Computed values

Calculations on ZnIn4Sb5 [I-4] with PBEsol, fully quasi-harmonic yield a mean linear thermal expansion at 300 K in the full quasi-harmonic approximation by PBEsol of 6.1 10⁻⁶/K.